First-principles data

Formula & Symmetry & Case & Method & Remark & Result \\
\hline
CH$_2$CHC(O)CHCCHC* dissociation into CH$_2$CHCO* and CHCCHC* on Rh(111) & - & - & RPBE//rev-vdW-DF2 & not checked against measurements & Δ$_r$E for separately adsorbed species 0.11 eV \\
cubic BN & - & substitutional sodium impurity at the boron site, charge state +1, 3 unpaired electrons, free-carrier scattering neglected, defect concentration 1 × 10²⁰ cm⁻³ & PBEsol (partly with r²SCAN force constants) + T-matrix and Boltzmann transport & the same calculation in r2SCAN missed its lab check on dopants that give free carriers; leaves out scattering by the defect's spin or reorientation; from a small supercell, whose images affect the defect strongly & average mass-only phonon-defect scattering rate at 3 THz 0.023 ns⁻¹; average mass-only phonon-defect scattering rate at 4 THz 0.078 ns⁻¹; average mass-only phonon-defect scattering rate at 6 THz 0.48 ns⁻¹; average mass-only phonon-defect scattering rate at 8 THz 2.0 ns⁻¹; average mass-only phonon-defect scattering rate at 12 THz 25 ns⁻¹; average mass-only phonon-defect scattering rate at 16 THz 56 ns⁻¹ \\
4H-SiC & - & substitutional cobalt impurity at the silicon site, 4H polytype, charge 0, spin 1/2, on the hexagonal site of Si, about Cs symmetry, nucleus: Si with 4 C at 1.88 to 1.89 Å, 3.12 Å from the atom with the most spin, mean of 3 alike & r²SCAN on HSE06 geometries & may be spin-contaminated; the isotropic part lacks core polarization & isotropic hyperfine constant a(²⁹Si) -20.7 MHz; ²⁹Si anisotropic HFCC A$_{aniso}$ (A∥ = A$_{iso}$ + 2A_aniso) -1.78 MHz \\
Si (Fd-3m) with B on 3.12% of the Si sites (1.5×10²¹ cm⁻³) & - & periodic array of neutral dopants, at the undoped r2SCAN lattice, no spin-orbit coupling & HSE06 on r²SCAN geometries & this method missed its lab check & computed bandgap shift of the undoped host with the same number of holes and a uniform compensating background 0.004 eV; optical effective mass m*$_{opt}$ of the dopant-free host with as many holes and a uniform neutralizing background 0.393 m_e; unscreened ħω_p (undoped host, same hole concentration in jellium) 2.33 eV \\
alpha-quartz SiO$_2$ & P3$_2$21 & interstitial lithium complexed with a substitutional carbon impurity at the silicon site, charge -1, C1 symmetry, local vibrational mode: the 3rd highest of 3, in a phonon gap & HSE06 at r²SCAN's lattice & its lab check passed, but had no case like this & harmonic wavenumber 994 1/cm \\
gas-phase reaction C$_3$F$_6$⁻ → CF$_2$CFCF$_2$ + F⁻ & - & parent molecule: hexafluoropropene & ωB97M-V//ωB97X-D3(BJ) & not checked against measurements & E$_{diss}$ at 0 K 1.99 eV \\
a Si dangling bond (backed by two O and one Ge) near the interface of SiO2 on Ge(001) & - & 1.1 Å into the amorphous SiO2 from interface 2, total charge +1, reaction: Si-H + H on an anion → bare Si + H2 & HISS & one path at one site in one model; the bonds that change differ from those named; the same calculation in HSE06 missed its lab check & TS energy vs. isolated DB⁰ + H$_2$(g) + h⁺ at the Ge VBM -0.07 eV; energy of the final state with respect to the bare neutral dangling bond, a free H$_2$ molecule and a hole at the germanium valence band maximum -1.38 eV \\
ZrO$_2$:Gd (Pca2₁, 6.25% cation-site substitution, 1.56% of O sites vacant for charge balance) & - & (111) film, +1% biaxial strain, Zr$_{30}$Gd$_2$O$_{63}$ SQS cell, homogeneous polarization switching with polar and spacer layers interchanged & HSE06 on r²SCAN+rVV10 geometries & not checked against measurements & ferroelectric switching barrier 14.9 meV per formula unit \\